[PBEsol] Mg3GeS4 (I-42m): calculated smallest direct gap = 1.985 eV
[LDA] SnB2TiO6 (R-3), +0.8% biaxial strain in the (11-20) plane: calculated smallest direct gap = 2.154 eV